* rhombohedral BaSr8As6 (R-3), neutral interstitial arsenic, 30-atom cell: DD-PBE0 (remark: doubtful) net spin moment of the cell 0.500 μB, largest spin moment on one atom 0.102 μB
* tetragonal Sc3PdSn2 (P4/mmm): r²SCAN bulk modulus 85 GPa
* rhombohedral InGeTe2 (R-3m): GGA-PBEsol density of states within about 0.2 eV of the Fermi level 0.405 states/eV per atom, mean Fermi velocity 7.609 10⁵ m/s
* TiV2, (110) film, about 9 Å thick, with Sc for the outermost Ti: MS-PBEl computed band gap 0.00 eV
* rhombohedral Au2In2SnBi(11-20) (R3m), 6.9 Å film: r²SCAN mean distance to the nearest neighbour 2.821 Å, distance between the film's outermost nuclei 5.040 Å, shortest distance between two atoms 2.730 Å
* tetragonal Yb2CdS4 (I41/amd), cadmium-site indium, 1 in 4: GGA-PBEsol substitution energy -0.87 eV
* tetragonal Ag12Ga3Sn (P4/mmm), gallium-site lead (site 2 of 2), 1 in 6: optB86b-vdW (remark: doubtful: it includes the strain energy of another functional's geometry) substitution energy 0.58 eV
* trigonal MgTlO6I(11-20) (P312), 5.2 Å film: SevenNet-0 (machine-learned potential) surface energy 0.80 J/m2